With hybrid DFT (HSE06), we obtain for MgHg3Te4 (P-43m) an E_mix (ref. HgTe and MgTe, both F-43m) of 7.179 meV atom⁻¹.